Within r²SCAN, La2Pt3ZnGa4 (P-4m2) is found to have a second-order elastic constant C$_{44}$ of 25.8 GPa. Within r²SCAN, Mg8RuSn2 (Immm) is found to have a second-order elastic constant C$_{44}$ of 30.7 GPa. cubic Ni$_3$MnS$_4$ (P$\bar{4}$3m) was studied in r²SCAN, where its second-order elastic constant C$_{11}$ equals 107 GPa and its second-order elastic constant C$_{12}$ equals 18.0 GPa. Within r2SCAN+rVV10, monoclinic Y$_6$IrTe$_5$ (C2/m) is found to have a second-order elastic constant C$_{15}$ of -8.0 GPa and a second-order elastic constant C$_{35}$ of 2.3 GPa. orthorhombic Sr$_2$Pt$_3$Si$_5$ (Ibam) was studied in r²SCAN, where its second-order elastic constant C$_{55}$ equals 37.5 GPa. Within r²SCAN, tetragonal LaRhPdSnAs (P4/nmm) is found to have a second-order elastic constant C$_{44}$ of 20.6 GPa. Within r²SCAN, monoclinic Ba$_2$Sn$_2$Ge (C2/m) is found to have a second-order elastic constant C$_{44}$ of 11.8 GPa, a second-order elastic constant C$_{66}$ of 6.6 GPa and a second-order elastic constant C$_{25}$ of 3.5 GPa. Within r2SCAN+rVV10, rhombohedral BaSn$_4$Sb$_2$ (R$\bar{3}$m) is found to have a second-order elastic constant C$_{33}$ of 31.4 GPa. Within r²SCAN, CoZnGa (Pmmm) is found to have a second-order elastic constant C$_{55}$ of 39.1 GPa. tetragonal HfTiMnFe (P4mm) was studied in r²SCAN, where its second-order elastic constant C$_{66}$ equals 24.5 GPa. monoclinic Ba$_2$Zn$_3$Si$_4$ (C2/m) was studied in r²SCAN, where its second-order elastic constant C$_{46}$ equals -3.2 GPa. Within r²SCAN, orthorhombic ErNiGe$_3$ (Cmmm) is found to have a second-order elastic constant C$_{44}$ of 40.0 GPa. monoclinic Ti$_4$Cu$_2$Ga$_5$ (P2/m) was studied in r²SCAN, where its second-order elastic constant C$_{25}$ equals 3.5 GPa. Within r²SCAN, orthorhombic CaIrGe$_2$ (Cmcm) is found to have a second-order elastic constant C$_{66}$ of 11.6 GPa. orthorhombic Mn$_2$NiSn$_3$ (Cmmm) was studied in r²SCAN, where its second-order elastic constant C$_{11}$ equals 119 GPa. tetragonal CaNiAsN (P4/nmm) was studied in r²SCAN, where its second-order elastic constant C$_{66}$ equals 61.6 GPa. cubic Cr$_2$Co$_{21}$B$_6$ (Fm$\bar{3}$m) was studied in r²SCAN, where its second-order elastic constant C$_{44}$ equals 100 GPa. Within r²SCAN, tetragonal Sr$_2$MnPd$_3$Sb$_4$ (P$\bar{4}$m2) is found to have a second-order elastic constant C$_{44}$ of 17.5 GPa. Within r²SCAN, Ba2MgZn4Al3 (P-4m2) is found to have a second-order elastic constant C$_{12}$ of 11.2 GPa. orthorhombic Ca$_2$NbO$_4$ (Pbam) was studied in r²SCAN, where its second-order elastic constant C$_{11}$ equals 284 GPa, its second-order elastic constant C$_{12}$ equals 111 GPa, its second-order elastic constant C$_{13}$ equals 81.2 GPa, its second-order elastic constant C$_{22}$ equals 204 GPa, its second-order elastic constant C$_{23}$ equals 90.3 GPa and its second-order elastic constant C$_{33}$ equals 244 GPa. Mo2O4(PO4) (P212121) was studied in r2SCAN+U, where its second-order elastic constant C$_{13}$ equals 10.7 GPa. Within r²SCAN, trigonal Au$_4$ZnIn$_2$Sn$_3$ (P3m1) is found to have a second-order elastic constant C$_{44}$ of 22.5 GPa and a second-order elastic constant C$_{14}$ of -3.0 GPa. tetragonal LaNi$_3$Si (P4mm) was studied in r²SCAN, where its second-order elastic constant C$_{66}$ equals 30.4 GPa.